First-principles data

[r²SCAN] Cs-Cu-Au-Ag compound Cs₄Cu₂AuAg (Pmm2) (remark: doubtful: the cell and its end members may not have kept one structure): energy of mixing from Cs4Au3Ag and Cs4Cu3Ag in the Pmm2 structure = -9.592 meV/atom